Computed values

1. Zn$_2$SrP$_2$ in P$\bar{3}$m1, no. 164, Al on the Zn site (Al$_{Zn}$), substituted fraction x = 1/12: PET-OMat-S (machine-learned potential) substitution energy -0.06 eV
2. AlZnCuNi in P4mm, no. 99, Pb on the Al site (Pb$_{Al}$), substituted fraction x = 1/8: WC (remark: doubtful: it includes the strain energy of another functional's geometry) substitution energy 2.99 eV
3. Al$_3$GaAs$_2$Sb$_2$ in P$\bar{4}$m2, no. 115, Zn on the Ga site (Zn$_{Ga}$), substituted fraction x = 1/4: r²SCAN-L (remark: doubtful: it includes the strain energy of another functional's geometry) substitution energy 0.51 eV
4. AgHg2BS4 in Pmn21, In substituting for Hg, 1 in 8: r²SCAN+D4 substitution energy -0.08 eV
5. GaNi$_7$As$_2$ in I4/mmm, no. 139, Si on the As site (Si$_{As}$), substituted fraction x = 1/10: SG4 (remark: doubtful: it includes the strain energy of another functional's geometry) substitution energy -0.57 eV
6. Hg$_5$Cd$_2$Te$_7$ in I$\bar{4}$m2, no. 119, In on the Hg site (In$_{Hg}$) (site 1 of 3), substituted fraction x = 1/10: vdW-DF-C09 (remark: doubtful: it includes the strain energy of another functional's geometry) substitution energy 0.03 eV
7. Sn2GeSi in I212121, P substituting for Sn (next to 2 Ge and 2 Sn), 1 in 16: BLYP (remark: doubtful: it includes the strain energy of another functional's geometry) substitution energy 0.31 eV
8. Na$_3$TeF in R$\bar{3}$m, no. 166, Sb on the Te site (Sb$_{Te}$), substituted fraction x = 1/7: PBEsol substitution energy 2.52 eV
9. PbCa$_2$Br$_6$, S on the Br site (S$_{Br}$) (next to 1 Ca and 2 Pb) in a sheet, substituted fraction x = 1/18: r2SCAN substitution energy 2.53 eV
10. K$_2$SiAs$_2$ in Ibam, no. 72, Se on the As site (Se$_{As}$), substituted fraction x = 1/12: optB86b-vdW (remark: doubtful: it includes the strain energy of another functional's geometry) substitution energy -0.15 eV
11. TaNb2Mo3 in P4/mmm, V substituting for Nb, 1 in 8: MACE-MPA-0 (machine-learned potential) substitution energy 0.20 eV
12. Ga$_3$ZnAu$_4$Ba$_2$ in C222, no. 21, Al on the Ga site (Al$_{Ga}$) (4-fold site), substituted fraction x = 1/9: optPBE-vdW (remark: doubtful: it includes the strain energy of another functional's geometry) substitution energy -0.09 eV
13. Sn$_2$Ir in Fm$\bar{3}$m, no. 225, Co on the Ir site (Co$_{Ir}$), substituted fraction x = 1/8: PBEsol substitution energy 0.61 eV
14. TiSn3S8 in P3m1, I substituting for S (site 7 of 8), 1 in 24: LDA (remark: doubtful: it includes the strain energy of another functional's geometry) substitution energy 0.36 eV
15. NaCl-type stannous selenide, Ti on the Sn site (Ti$_{Sn}$), substituted fraction x = 1/16: PBEsol (remark: doubtful) substitution energy -0.30 eV
16. Pb$_4$Mg$_3$S$_3$Se$_4$ in Cm, no. 8, Cl on the Se site (Cl$_{Se}$) (site 4 of 4), substituted fraction x = 1/12: SevenNet-l3i5 (machine-learned potential) substitution energy -0.92 eV
17. titanium monosulphide in P$\bar{6}$m2, no. 187, C on the S site (C$_{S}$), substituted fraction x = 1/27: r2SCAN substitution energy 3.17 eV
18. B2 InPd, Ru on the Pd site (Ru$_{Pd}$), substituted fraction x = 1/16: HSE06 substitution energy 1.27 eV
19. Zr$_2$Hf$_3$Se$_6$Te$_4$ in P3m1, no. 156, Sn on the Zr site (Sn$_{Zr}$) (site 1 of 2), substituted fraction x = 1/6: r²SCAN+D3(BJ) substitution energy 3.59 eV
20. In3Ga3AlSb7 in Cm, Sn substituting for In (site 2 of 3), 1 in 9: r2SCAN (remark: doubtful: the k-mesh, or the interpolation on it, may be too coarse) substitution energy 0.86 eV
21. In$_5$Pt in Fmmm, no. 69, Sn on the In site (Sn$_{In}$) (site 2 of 3), substituted fraction x = 1/20: PBEsol (remark: doubtful) substitution energy 0.15 eV
22. Sc4CSb2 in I4/mmm, Bi substituting for Sb, 1 in 10: HSE06 substitution energy 0.57 eV
23. Al$_5$Ba$_5$Si in P$\bar{6}$m2, no. 187, La on the Ba site (La$_{Ba}$) (5-fold site), substituted fraction x = 1/15: SG4 (remark: doubtful: it includes the strain energy of another functional's geometry) substitution energy -0.50 eV
24. KNaTa2O6 in Fm-3m, Ba substituting for K, 1 in 4: SCAN (remark: doubtful: it includes the strain energy of another functional's geometry) substitution energy -1.77 eV
25. PdMg$_2$O$_4$ in Imma, no. 74, Ca on the Mg site (Ca$_{Mg}$) (6-fold site), substituted fraction x = 1/16: vdW-DF-C09 (remark: doubtful: it includes the strain energy of another functional's geometry) substitution energy -0.04 eV
26. Sc$_4$SiAsS$_2$ in P2/m, no. 10, Zn on the Si site (Zn$_{Si}$), substituted fraction x = 1/4: MACE-MPA-0 (machine-learned potential) substitution energy 1.12 eV
27. IrNbTa$_2$ in P4$_2$/mmc, no. 131, Pt on the Ir site (Pt$_{Ir}$), substituted fraction x = 1/8: PBEsol substitution energy 0.08 eV
28. CoMo$_3$V$_4$ in P4/mmm, no. 123, W on the Mo site (W$_{Mo}$) (8-fold site), substituted fraction x = 1/12: PET-OMat-S (machine-learned potential) substitution energy 0.09 eV
29. chalcostibite copper antimony disulphide, Si on the S site (Si$_{S}$) (3-fold site), substituted fraction x = 1/16: PBEsol (remark: doubtful) substitution energy 2.12 eV
30. Fe$_4$MnTi in F$\bar{4}$3m, no. 216, Sc on the Ti site (Sc$_{Ti}$), substituted fraction x = 1/4: r²SCAN+rVV10 (remark: doubtful) substitution energy 0.70 eV
31. Zn$_2$PN$_3$ in Cmc2$_1$, no. 36, Pb on the Zn site (Pb$_{Zn}$), substituted fraction x = 1/12: TM (remark: doubtful: it includes the strain energy of another functional's geometry) substitution energy 3.33 eV
32. BiAs3Se6 in P21/m, P substituting for Se (site 2 of 6), 1 in 24: r2SCAN substitution energy 1.35 eV